Computed values

Ge3HfN8Si2 (C2/m) / WC (remark: doubtful: it includes the strain energy of another functional's geometry) / mixing energy relative to Si3Ge3N8 and Hf3Ge3N8 in the R-3m structure: 108.5 meV/atom